Calculated properties

Compound	Case	Functional	Remark	Result
hydroxylated monoclinic ZrO2(-111), with 4.5 bridging OH per nm²	reaction HfI4 → HfI3* + I*, 1.33 nm² cell, gas at 10 Pa	transition-state theory on optB88-vdW//r2SCAN+rVV10	r2SCAN+rVV10 missed its lab check on sticking probabilities	log10(k_−1/s⁻¹) for the reverse step at 250 °C 8.6
amorphous Si3N4 with 4.3 NH2 and 4.3 NH per nm², carrying the product of N-H* + Mo(NtBu)2(NMe2)2 → N-Mo(NtBu)2(NMe2)* + HNMe2	reaction Mo(NtBu)2(NMe2)* + H2 → MoH(NtBu)2* + HNMe2, at a gas pressure of 10 Pa, in a 2.33 nm² simulation cell	transition-state theory on rev-vdW-DF2//r2SCAN+rVV10	not checked against measurements; its edge-sharing tetrahedra may be unusually reactive; one patch of a glass that a learned potential made; the reference surface relaxed to a lower form; the slab has a lower form	log10(k_−1/s⁻¹) for the reverse step at 250 °C 5.8; log10 of the reaction probability at 250 °C -16.2
bare Co(0001)	reaction MoO2Cl2 → MoOCl2* + O* at a full inhibitor layer of acetylacetone (enol) (bound by Hacac → C5H7O2* + ½ H2; 2.7 per nm²), 1.47 nm² cell, gas at 10 Pa	transition-state theory on rev-vdW-DF2//r2SCAN+rVV10	not checked against measurements; from a constrained structure, not a true saddle; the inhibitors move aside, over an unknown barrier; the top may be a constrained point on the way into the layer; with estimated vibrations	log10(k_−1/s⁻¹) for the reverse step at 400 °C 6.0
H/O/TiN(111) with a full O layer on the next-layer N sites and an H:O ratio of 1:3, H sitting on O	reaction O-H* + MoCl5 → O-MoCl4* + HCl at a full inhibitor layer of trimethoxy(propyl)silane (bound by Si(nPr)(OMe)3 + H* → SiC5H13O2* + CH4O; 1.8 per nm²), at a gas pressure of 10 Pa, in a 1.62 nm² simulation cell	transition-state theory on rev-vdW-DF2//r2SCAN+rVV10	not checked against measurements; each molecule is taken to wait as the bound ion; from a constrained structure, not a true saddle; with estimated vibrations	log10(k_−1/s⁻¹) for the reverse step at 400 °C 12.5; log10 of the reaction probability at 400 °C -0.4
amorphous HfO2 with 6.7 OH per nm²	reaction Hf(NMe2)4 → HfC8H24N4(H)* (in which the surface's O-H bond parts, with what it took from the surface in brackets; Hf(NMe2)4 = tetrakis(dimethylamido)hafnium) at a full inhibitor layer of hexanethiol (bound by HexSH + OH* → C6H13S* + H2O; 4.2 per nm²), 1.19 nm² cell, gas at 10 Pa	transition-state theory on HSE06-D3(BJ)//r2SCAN+rVV10	not checked against measurements; one patch of a glass that a learned potential made; other bonds change too; with estimated vibrations	log10(k_−1/s⁻¹) for the reverse step at 250 °C 0.6
methylated amorphous SiO$_2$ with 2.8 × 10¹⁴ Si-CH$_3$/cm² and 1.4 × 10¹⁴ OH/cm² (SiOCH model)	reaction O-H* + Ru(acac)3 → O-Ru(acac)2* + Hacac (Ru(acac)3 = tris(acetylacetonato)ruthenium) at a full inhibitor layer of (dimethylamino)trimethylsilane (bound by SiMe3(NMe2) + H* → SiC3H9* + C2H7N; 0.7 per nm²), at a gas pressure of 10 Pa, in a 1.45 nm² simulation cell	transition-state theory on r2SCAN+rVV10	not checked against measurements; an unconfirmed saddle; one patch of a glass that a learned potential made; the slab may have a lower form; with estimated vibrations	log10(k_−1/s⁻¹) for the reverse step at 250 °C 12.4; log10 of the reaction probability at 250 °C -17.1
bare Cu(111)	reaction C4H10O3P* → C4H10O2P* + O* at a full inhibitor layer of butylphosphonic acid (bound by BuPO3H2 → PC4H10O3* + ½ H2; 5.4 per nm²), 1.48 nm² cell	transition-state theory on rev-vdW-DF2//r2SCAN+rVV10	r2SCAN+rVV10 missed its lab check on layers' densities and losses; other bonds change too; the products may lie far above their lowest places	log10(k_−1/s⁻¹) for the reverse step at 250 °C 11.4
Mo(110) (clean surface)	reaction Mo(CO)6 → Mo(CO)5* + CO* at a full inhibitor layer of trimethoxy(propyl)silane (bound by Si(nPr)(OMe)3 → SiC5H13O2* + CH2O* + ½ H2; 2.0 per nm²), less one molecule per cell,, at a gas pressure of 10 Pa, in a 1.54 nm² simulation cell	transition-state theory on r2SCAN+rVV10	not checked against measurements; from a constrained structure, not a true saddle; the inhibitors move aside, over an unknown barrier; with estimated vibrations	log10(k_−1/s⁻¹) for the reverse step at 250 °C 7.4; log10 of the reaction probability at 250 °C 0.0
amorphous MoO$_3$ with 4.1 OH/nm² (model of the native oxide on Mo)	reaction [C4H9O3P]H* + MoO2Cl2 → [C4H9O3P]MoO2Cl* + HCl at a full inhibitor layer of butylphosphonic acid (bound by BuPO3H2 + OH* → PC4H10O3* + H2O; 3.4 per nm²), at a gas pressure of 10 Pa, in a 1.46 nm² simulation cell	transition-state theory on ωB97M-V//r2SCAN+rVV10	not checked against measurements; a chelated product may be lower; from a constrained structure, not a true saddle; one patch of a glass that a learned potential made; with estimated vibrations	log10(k_−1/s⁻¹) for the reverse step at 400 °C 11.7
amorphous Al$_2$O$_3$ with a surface F density of 7.2 nm⁻²	reaction MoO2Cl2 → MoO2Cl* + Cl* at a full inhibitor layer of aniline (bound by aniline → aniline*; 0.9 per nm²), at a gas pressure of 10 Pa, in a 1.11 nm² simulation cell	transition-state theory on rev-vdW-DF2//r2SCAN+rVV10	not checked against measurements; from a constrained structure, not a true saddle; in the adsorbed product the ligand only bridges to the surface; one patch of a glass that a learned potential made; the constraint may raise the top; the slab has a lower form; with estimated vibrations	log10(k_−1/s⁻¹) for the reverse step at 400 °C 11.2
Ru(0001) (clean surface)	reaction RuO4 → RuO3* + O* at a full inhibitor layer of 1,2,4-triazole (bound by triazole → C2H3N3*; 3.8 per nm²), less one molecule per cell,, at a gas pressure of 10 Pa, in a 1.57 nm² simulation cell	transition-state theory on rev-vdW-DF2//r2SCAN+rVV10	not checked against measurements; from a constrained structure, not a true saddle; with estimated vibrations	log10(k_−1/s⁻¹) for the reverse step at 250 °C 9.1; log10 of the reaction probability at 250 °C 0.0
W(110) (clean surface)	reaction HfCp(NMe2)3 → C11H22HfN3* + H* (by C-H scission; HfCp(NMe2)3 = (cyclopentadienyl)tris(dimethylamido)hafnium) at a full inhibitor layer of ethanol (bound by EtOH → C2H5O* + ½ H2; 6.7 per nm²), at a gas pressure of 10 Pa, in a 1.48 nm² simulation cell	transition-state theory on optB88-vdW//r2SCAN+rVV10	not checked against measurements; a product has no bond to the surface, and might desorb; an unconfirmed saddle; with estimated vibrations	log10(k_−1/s⁻¹) for the reverse step at 250 °C -0.5
Co native oxide surface model: wurtzite CoO(0001), 5.7 OH/nm², all bridging	reaction MoOF4 → MoOF3* + F*, at a gas pressure of 10 Pa, in a 1.40 nm² simulation cell	transition-state theory on optB88-vdW//r2SCAN+rVV10	r2SCAN+rVV10 missed its lab check on sticking probabilities; a higher saddle may lie on the way; other bonds change too; this method nearly closes the oxide's gap	log10(k_−1/s⁻¹) for the reverse step at 250 °C 7.5
amorphous WO3 with 4.1 OH per nm² (a model of tungsten's native oxide)	reaction O-H* + HfCl4 → O-HfCl3* + HCl at a full inhibitor layer of acetic acid (bound by AcOH + OH* → C2H3O2* + H2O; 3.4 per nm²), less one molecule per cell,, 1.46 nm² cell, gas at 10 Pa	transition-state theory on HSE06-D3(BJ)//r2SCAN+rVV10	not checked against measurements; one patch of a glass that a learned potential made; with estimated vibrations	log10(k_−1/s⁻¹) for the reverse step at 250 °C 12.3; log10 of the reaction probability at 250 °C -0.3
Cu2O(100) with 5.6 bridging OH per nm² (a model of copper's native oxide)	reaction [C4H9S]* + MoCl5 → Cl* + [C4H9S]MoCl4 at a full inhibitor layer of butanethiol (bound by BuSH + OH* → C4H9S* + H2O; 5.6 per nm²), 1.43 nm² cell, gas at 10 Pa	transition-state theory on r2SCAN+rVV10	not checked against measurements; a higher saddle may lie on the way; a surface atom is drawn up, over an unknown barrier; from a constrained structure, not a true saddle; includes a rearrangement of the surface; other bonds change too; the top may be a constrained point on the way into the layer; with estimated vibrations	log10(k_−1/s⁻¹) for the reverse step at 400 °C 5.3
pristine C54-TiSi$_2$(001)	reaction MoO2Cl2 → MoO2Cl* + Cl* at a full inhibitor layer of aniline (bound by aniline → C6H6N* + H*; 4.5 per nm²), at a gas pressure of 10 Pa, in a 1.57 nm² simulation cell	transition-state theory on r2SCAN+rVV10	not checked against measurements; from a constrained structure, not a true saddle; other bonds change too; the slab has a lower form; the top may be a constrained point on the way into the layer; with estimated vibrations	log10(k_−1/s⁻¹) for the reverse step at 400 °C 3.1
AlN(0001) surface terminated by NH$_2$ on three quarters of the top Al and by NH$_3$ on the remaining quarter	reaction N-H* + Ru(EtCp)2 → N-Ru(EtCp)* + EtCpH (Ru(EtCp)2 = bis(ethylcyclopentadienyl)ruthenium), at a gas pressure of 10 Pa, in a 1.00 nm² simulation cell	transition-state theory on optB88-vdW//r2SCAN+rVV10	r2SCAN+rVV10 missed its lab check on sticking probabilities; a lower path may exist; the polar slab has an unscreened field	log10(k_−1/s⁻¹) for the reverse step at 250 °C 12.2; log10 of the reaction probability at 250 °C -27.1
disordered RuO2 layer on Ru(0001), with 3.8 OH per nm² (a model of ruthenium's native oxide)	reaction MoCl5 → MoCl4* + Cl*, 1.57 nm² cell, gas at 10 Pa	transition-state theory on rev-vdW-DF2//r2SCAN+rVV10	this method missed its lab check on sticking probabilities; a lower path may exist; its electronic state is in doubt; one patch of a glass that a learned potential made; other bonds change too	log10(k_−1/s⁻¹) for the reverse step at 250 °C 8.6
Pt(111) (clean surface)	reaction RuCp2 → Ru(C5H5)* + C5H5* (RuCp2 = bis(cyclopentadienyl)ruthenium), at a gas pressure of 10 Pa, in a 1.07 nm² simulation cell	transition-state theory on optB88-vdW//r2SCAN+rVV10	r2SCAN+rVV10 missed its lab check on sticking probabilities; a higher saddle may lie on the way; its electronic state is in doubt	log10(k_−1/s⁻¹) for the reverse step at 250 °C 7.9; log10 of the reaction probability at 250 °C 0.0